Computed values

| compound | space group | functional | result |
|---|---|---|---|
| Ba1 Pd2 Sb2 | P4/nmm | DFT-r2SCAN | average QTAIM atomic volume of Ba 26.0 Å3; average QTAIM atomic volume of Pd 22.2 Å3; average QTAIM atomic volume of Sb 26.2 Å3 |
| Ba2 Nb1 O6 Ru1 | Fm-3m | DFT-r2SCAN | average QTAIM atomic volume of Ba 20.8 Å3; average QTAIM atomic volume of Ru 11.4 Å3; average QTAIM atomic volume of Nb 9.0 Å3; average QTAIM atomic volume of O 11.8 Å3 |
| Al2 Pt1 Sc8 | Immm | DFT-r2SCAN | average QTAIM atomic volume of Sc 14.9 Å3; average QTAIM atomic volume of Pt 40.4 Å3; average QTAIM atomic volume of Al 39.1 Å3 |
| CaAgGa | Pnma | DFT-r2SCAN | average QTAIM atomic volume of Ca 14.5 Å3; average QTAIM atomic volume of Ag 27.3 Å3; average QTAIM atomic volume of Ga 23.8 Å3 |
| Cs2 O7 Sb2 Sc2 | P-3m1 | DFT-r2SCAN | average QTAIM atomic volume of Cs 35.7 Å3; average QTAIM atomic volume of Sc 10.5 Å3; average QTAIM atomic volume of Sb 30.9 Å3; average QTAIM atomic volume of O 19.7 Å3 |
| Mo1 Ru1 V4 | P4/mmm | DFT-r2SCAN | average QTAIM atomic volume of V 11.3 Å3; average QTAIM atomic volume of Mo 17.5 Å3; average QTAIM atomic volume of Ru 18.4 Å3 |
| Au4 Cu2 Ga1 Sb1 | R-3m | DFT-r2SCAN | average QTAIM atomic volume of Cu 12.0 Å3; average QTAIM atomic volume of Au 20.2 Å3; average QTAIM atomic volume of Ga 11.8 Å3; average QTAIM atomic volume of Sb 21.3 Å3 |
| B2 V1 W1 | Pmc2_1 | DFT-r2SCAN | average QTAIM atomic volume of V 8.5 Å3; average QTAIM atomic volume of W 13.4 Å3; average QTAIM atomic volume of B 8.4 Å3 |
| B1 Fe4 Lu1 | P6/mmm | DFT-r2SCAN | average QTAIM atomic volume of Lu 14.0 Å3; average QTAIM atomic volume of Fe 13.2 Å3; average QTAIM atomic volume of B 9.6 Å3 |
| NbOBr2Cl | C2 | r²SCAN+rVV10 | average QTAIM atomic volume of Nb 11.0 Å3; average QTAIM atomic volume of O 14.8 Å3; average QTAIM atomic volume of Br 34.1 Å3; average QTAIM atomic volume of Cl 30.6 Å3 |
| V2CrNi | P4/mmm | DFT-r2SCAN | average QTAIM atomic volume of V 10.8 Å3; average QTAIM atomic volume of Cr 13.3 Å3; average QTAIM atomic volume of Ni 14.9 Å3 |
| Cu1 Ir6 Rh5 | Immm | DFT-r2SCAN | average QTAIM atomic volume of Rh 13.0 Å3; average QTAIM atomic volume of Ir 15.2 Å3; average QTAIM atomic volume of Cu 9.9 Å3 |
| C2 Cl3 Gd4 | Pnma | DFT-r2SCAN | average QTAIM atomic volume of Gd 17.2 Å3; average QTAIM atomic volume of C 19.5 Å3; average QTAIM atomic volume of Cl 28.9 Å3 |
| PdAs2F8 | C2/m | r²SCAN+rVV10 | average QTAIM atomic volume of Pd 17.5 Å3; average QTAIM atomic volume of As 13.9 Å3; average QTAIM atomic volume of F 14.4 Å3 |
| Cl3 H2 I1 La2 | P3m1 | r²SCAN+rVV10 | average QTAIM atomic volume of La 20.1 Å3; average QTAIM atomic volume of H 8.5 Å3; average QTAIM atomic volume of I 42.9 Å3; average QTAIM atomic volume of Cl 31.3 Å3 |
| Mg1 Sn2 Sr1 Zn1 | P4/nmm | DFT-r2SCAN | average QTAIM atomic volume of Sr 21.3 Å3; average QTAIM atomic volume of Mg 8.0 Å3; average QTAIM atomic volume of Zn 19.9 Å3; average QTAIM atomic volume of Sn 40.4 Å3 |